With DFT-PBE, we obtain for Ti3CN2 (space group P-3m1) (+0.5% biaxial strain in the (0001) plane) a density of states within about 0.2 eV of the Fermi energy of 0.397 states/eV per atom, an E_strained − E_unstrained of 0.823 meV atom⁻¹ and a half-trace of the in-plane stress tensor (compression negative) of 2.820 GPa.
Calculations on CuW2 (space group Fm-3m) with DFT-PBEsol yield a density of states within about 0.2 eV of the Fermi energy of 0.856 states/eV per atom and a ⟨v_F⟩ of 4.583 10⁵ m/s.
Calculations on PtPdNi2 (space group R3m) with DFT-PBEsol yield a density of states within about 0.2 eV of the Fermi energy of 1.541 states/eV per atom, a ⟨v_F⟩ of 2.755 10⁵ m/s, a spin polarization around the Fermi energy of -63.50 % and a largest local spin magnetic moment μ_spin of 0.776 Bohr magnetons.
Calculations on MnMoN2 (space group P-6m2) (at the lattice parameters of WMoN2) with WC yield a density of states within about 0.2 eV of the Fermi energy of 0.656 states/eV per atom, a ⟨v_F⟩ of 1.644 10⁵ m/s, a spin polarization around the Fermi energy of 33.00 % and a largest local spin magnetic moment μ_spin of 3.191 Bohr magnetons.
Calculations on ordered Nb0.5Ta0.5SSe (space group P3m1) (under biaxial strain of +3% in the (0001) plane) with DFT-r2SCAN yield a density of states within about 0.2 eV of the Fermi energy of 0.843 states/eV per atom.
Calculations on rutile NbO2 (space group P42/mnm) (at 12 GPa) with r2SCAN+rVV10 yield a density of states within about 0.2 eV of the Fermi energy of 0.419 states/eV per atom.
With LAK, we obtain for PdPtSiSn (space group Pmc21) (at the lattice parameters of PtPdGeSi) a density of states within about 0.2 eV of the Fermi energy of 0.184 states/eV per atom.
With RPBE, we obtain for O4TiV (space group Cmmm) a density of states within about 0.2 eV of the Fermi energy of 0.492 states/eV per atom, a spin polarization around the Fermi energy of 99.87 % and a largest local spin magnetic moment μ_spin of 0.954 Bohr magnetons.
Calculations on Ti2S3Se (space group P3m1) (+1.5% biaxial strain in the (0001) plane) with rev-vdW-DF2 (remark: doubtful) yield a density of states within about 0.2 eV of the Fermi energy of 0.191 states/eV per atom.
Calculations on CaF2-type cobalt disilicide (at 6 gigapascals) with DFT-PBEsol yield a density of states within about 0.2 eV of the Fermi energy of 0.326 states/eV per atom, a ⟨v_F⟩ of 7.747 10⁵ m/s, an intraband plasma frequency ω_p (isotropic average) of 6.593 eV and an orientationally averaged ρλ figure of merit of 9.048 10⁻¹⁶ Ω m². Experimentally, CoSi2 (Fm-3m) at ambient pressure has a plasma energy of 5.8 eV (optical).
With WC, we obtain for hafnium nitride (space group Fm-3m) (at the lattice parameters of TiN) a density of states within about 0.2 eV of the Fermi energy of 0.245 states/eV per atom and a ⟨v_F⟩ of 12.81 10⁵ m/s.
With rev-vdW-DF2, we obtain for CrNbS2Se2 (space group P2/m) a density of states within about 0.2 eV of the Fermi energy of 0.439 states/eV per atom, a spin polarization around the Fermi energy of 17.19 % and a largest local spin magnetic moment μ_spin of 2.397 Bohr magnetons.
With MS2, we obtain for tetragonal strontium disilicide a density of states within about 0.2 eV of the Fermi energy of 0.281 states/eV per atom.
With AM05, we obtain for rock-salt YAs (space group Fm-3m) a density of states within about 0.2 eV of the Fermi energy of 0.119 states/eV per atom.
With DFT-PBEsol, we obtain for CSi7 (space group P-43m) (under biaxial strain of +1.6% in the (111) plane) a density of states within about 0.2 eV of the Fermi energy of 0.065 states/eV per atom, an E_strained − E_unstrained of 6.759 meV atom⁻¹ and a half-trace of the in-plane stress tensor (compression negative) of 3.841 GPa.
Calculations on C5NbSi4 (space group P3m1) with DFT-r2SCAN yield a density of states within about 0.2 eV of the Fermi energy of 0.310 states/eV per atom.